TiBeP (P-62m, No. 189) by DFT-r2SCAN (remark: the magnetic order is undecided) => largest atomic moment 0.15 μB, magnetisation 0.08 T, size of the spin polarisation at Fermi level 40 %, lead of parallel spins over the best other order 1 meV per magnetic atom
holmium orthoferrite (HoFeO3) by DFT-r2SCAN (remark: 4f moments left out) => largest atomic moment 3.80 μB, magnetisation 0.00 T, lead of parallel spins over the best other order -280 meV per magnetic atom [observed: ordered moment = 7.25 μB (for Ho, 1.25 K), saturation magnetisation = 0.00917 T (orthoferrite (perovskite), 298 K, weak net moment of canted antiferromagnet)]
ScCoBN (P4/nmm, No. 129) by DFT-r2SCAN (remark: the magnetic order is undecided) => largest atomic moment 0.12 μB, magnetisation 0.03 T, size of the spin polarisation at Fermi level 18 %, lead of parallel spins over the best other order 0.0 meV per magnetic atom
MnS (P63/mmc, No. 194) by r2SCAN+rVV10 => largest atomic moment 4.21 μB, magnetisation 0.00 T, lead of parallel spins over the best other order -236 meV per magnetic atom [observed: MnS (α, Fm-3m): ordered moment = 5 μB (for Mn, low temperature, neutron diffraction)]
Zr2Tc (I4/mmm, No. 139) by DFT-r2SCAN (remark: the magnetic order is undecided) => largest atomic moment 0.24 μB, magnetisation 0.00 T, size of the spin polarisation at Fermi level 0.0 %, lead of parallel spins over the best other order -3 meV per magnetic atom
Li2CoF5 (C2/m, No. 12) by r2SCAN+U => largest atomic moment 3.11 μB, magnetisation 0.00 T, lead of parallel spins over the best other order -67 meV per magnetic atom
MnBr3 (R3, No. 146) by r2SCAN+rVV10 => largest atomic moment 4.35 μB, magnetisation 0.43 T, lead of parallel spins over the best other order 10.5 meV per magnetic atom
Ca3BiO (Pm-3m, No. 221) by DFT-r2SCAN (remark: the magnetic order is undecided) => largest atomic moment 0.02 μB, magnetisation 0.02 T, size of the spin polarisation at Fermi level 5 %